DFT results

ordered NbW0.5Mo0.5 (Fm-3m, No. 225), interstitial H
functional: r2SCAN meta-GGA
Eb of one added H atom: 0.11 eV
volume change on inserting one H atom: 3.3 Å³
change in total magnetization of the cell upon insertion of one H atom: 0.00 Bohr magnetons

CaBiO3 (P21/c)
functional: r2SCAN+rVV10
calculated energy gap: 1.02 eV